trigonal WMoSeTe3 in #156, Sb_W defect (next to 6 Se), 25% Sb by r2SCAN+rVV10 => lattice parameter a 3.522 angstrom, c 27.99 angstrom, ⟨d⟩ from the doped site to its 6 NNs 2.786 angstrom, change in cell volume per atom 3.030 %
tetragonal Ta4Nb4Mo in #139 by r²SCAN => lattice parameter a 9.875 angstrom, c 3.269 angstrom, ρ 12.41 g/cm^3, average nearest-neighbour interatomic distance 2.805 angstrom, shortest interatomic distance 2.789 angstrom
SrCaGe in P31m, Na substituting for Sr, 1 in 9 by r²SCAN => lattice parameter a 8.116 angstrom, c 4.781 angstrom, ⟨d⟩ from the doped site to its 15 NNs 3.738 angstrom, change in cell volume per atom -0.890 %
trigonal Cd4HgZnSe6 in #156, Cu_Cd defect (site 3 of 4), 1 in 16 by r²SCAN => lattice parameter a 4.253 angstrom, c 21.08 angstrom, ⟨d⟩ from the doped site to its 4 NNs 2.427 angstrom, change in cell volume per atom -1.549 %
monoclinic La6GeTe3S2 in #12, Se_Te defect (site 2 of 2), 1 in 9 by r²SCAN => lattice parameter a 7.573 angstrom, cell parameter along the b axis 13.08 angstrom, c 7.801 angstrom, ⟨d⟩ from the doped site to its 6 NNs 3.178 angstrom, change in cell volume per atom -0.922 %
Pt3Ni5 in Cmmm by GGA-PBEsol => lattice parameter a 7.191 angstrom, cell parameter along the b axis 7.385 angstrom, c 3.696 angstrom, ρ 14.87 g/cm^3, average nearest-neighbour interatomic distance 2.547 angstrom, average distance from Pt to its 12 nearest neighbors 2.596 angstrom
orthorhombic Cd3HgSe2Te2 in #35, S_Te defect, 1 in 8 by r²SCAN => lattice parameter a 8.934 angstrom, cell parameter along the b axis 8.935 angstrom, c 6.294 angstrom, ⟨d⟩ from the doped site to its 4 NNs 2.577 angstrom, change in cell volume per atom -2.051 %
monoclinic Zn3Ta2O8 in #15, Au_Zn defect (site 2 of 2), 1 in 6 by HSE => lattice parameter a 8.835 angstrom, cell parameter along the b axis 8.560 angstrom, c 9.719 angstrom, ⟨d⟩ from the doped site to its 4 NNs 2.193 angstrom, change in cell volume per atom 2.716 %
zircon-type ScVO4, W_V defect, 1 in 6 by r²SCAN => lattice parameter a 6.791 angstrom, c 6.209 angstrom, ⟨d⟩ from the doped site to its 4 NNs 1.765 angstrom, change in cell volume per atom 1.828 %
CuGe2As3 in Cc, Al substituting for Ge (site 1 of 2), 1 in 12 by r²SCAN => lattice parameter a 6.855 angstrom, cell parameter along the b axis 11.87 angstrom, c 6.847 angstrom, ⟨d⟩ from the doped site to its 4 NNs 2.455 angstrom, change in cell volume per atom -0.361 %
orthorhombic PdS2 in #58 by r²SCAN => lattice parameter a 4.821 angstrom, cell parameter along the b axis 5.749 angstrom, c 3.845 angstrom, ρ 5.314 g/cm^3, average nearest-neighbour interatomic distance 2.160 angstrom, average distance from Pd to its 6 nearest neighbors 2.518 angstrom; vs measured: PdS2 (Pbca): density = 4.75 g/cm³
VZnGa2, (100)-cut slab, about 9 Å thick by GGA-PBEsol => lattice parameter a 3.627 angstrom, cell parameter along the b axis 8.541 angstrom, average nearest-neighbour interatomic distance 2.569 angstrom, thickness between the outermost atoms 7.577 angstrom
tetragonal ScCoIn5 in #123, Fe_Co defect, 1 in 4 by r²SCAN (remark: doubtful) => lattice parameter a 4.500 angstrom, c 7.316 angstrom, ⟨d⟩ from the doped site to its 8 NNs 2.703 angstrom, change in cell volume per atom 1.102 %
half-Heusler ScPtSn by r²SCAN => lattice parameter a 6.385 angstrom, ρ 9.152 g/cm^3, average nearest-neighbour interatomic distance 2.765 angstrom, shortest interatomic distance 2.765 angstrom
NaAcFeH6 in P3m1 by r²SCAN => lattice parameter a 4.932 angstrom, c 4.458 angstrom
tetragonal Mg2Rh5B2Ge in #127, Zn_Mg defect, 12.5% Zn by r²SCAN => lattice parameter a 9.326 angstrom, c 2.902 angstrom, ⟨d⟩ from the doped site to its 15 NNs 2.816 angstrom, change in cell volume per atom -0.329 %